We ran DFT-r2SCAN on an ordered Y5Ge1.5Si1.5(10-12) slab [P-62m, No. 189] and found that its WF is 3.39 eV.